Simulation summary

Q: What does DFT-PBEsol give for Cs2H4Ni in I4/mmm, No. 139?
A: The energy of formation is -0.21 eV/atom.

Task: estimate the MEAM (force field) result for MnFe5CoNi in Immm (-3% biaxial strain in the (001) plane).
Answer: energy relative to the unstrained cell 6.979 meV/atom and mean in-plane stress, positive in tension -2.478 GPa

Q: What does rSCAN give for BaCo2H6 in P6/mmm?
A: The calculated band gap is 0.00 eV.

Q: What does BLYP give for HfMn2P2 in I4/mmm, No. 139?
A: The calculated band gap is 0.00 eV.